Compound  Symmetry  System  Method  Remark  Result  lab value
Ag2CdP2S6  -  2D slab  r2SCAN+D4  -  electron affinity χ 3.8 eV  -
Mg5La2Y  I4/mmm, #139  -  DFT (r2SCAN)  -  N(E) within ~0.2 eV of EF 0.824 states/eV per atom  -
Pb3Cd3S4Se2  Cm, #8  neutral cadmium-site vacancy (V_Cd) (next to 4 S), 36-atom cell, from the pure elements  mBEEF  doubtful: it includes the strain energy of another functional's geometry  energy of formation 2.1 eV  -
chalcopyrite AgGaTe2  -  silver-site yttrium (Y_Ag), 1 in 8  DFT (PBEsol)  -  theoretical largest energy gap near the Fermi level 0.328 eV; theoretical highest occupied to lowest unoccupied eigenvalue gap 0.000 eV  undoped AgGaTe2 (chalcopyrite, I-42d): band gap = 1.32 eV (direct)
CuBC4N4  P-43m, #215  copper-site gallium (Ga_Cu), 1 in 4  DFT (r2SCAN)  -  net spin magnetisation per cell 2 Bohr magnetons; largest on-site spin moment 0.089 Bohr magnetons  -
(10-11) Co2AuSn4 surface  R-3m, #166  10.7 Å film  hybrid DFT (HSE06)  doubtful: it includes the strain energy of another functional's geometry  specific surface energy 1.0 J m⁻²  -
(0001) Ir4Co surface  R-3m, #166  10.8 Å film  DFT (r2SCAN)  -  specific surface energy 2.6 J m⁻²  -
Ir12CoNi2  I4/m, #87  -  DFT (r2SCAN)  -  average volume per atom 14 Å3/atom  -
Mg2AgGaS4  I-42m, #121  -  DFT (r2SCAN)  -  harmonic mean of the directional hole effective masses 2.006 m_0  -
La8As2PNS3  C2/m  -  DFT (PBEsol)  -  average volume per atom 27 Å3/atom  -
(001) oP10-FeB4 surface  -  9.0 Å film  DFT (LDA)  -  magnetization M 0.1 μB per atom  -
Pd4CuIn  C2/m, #12  palladium-site lithium (Li_Pd) (next to 2 Cu, 3 In and 7 Pd), 1 in 24  DFT (PBEsol)  -  substitution energy E_sub -0.6 eV  -